Calculated properties

Crystal, Space group, Functional, Density [g/cm3], Energy relative to the most stable decomposition products [meV atom⁻¹], E_coh per atom [eV per atom], Density of states at the Fermi level [per eV per atom]
Cu5AuSi, No. 166, r²SCAN, 9.76, 170, 3.84, 0.28